Task: estimate the r²SCAN result for Be2 Ir1 Ti1 [Fm-3m, no. 225].
Answer: E_f -0.60 eV atom⁻¹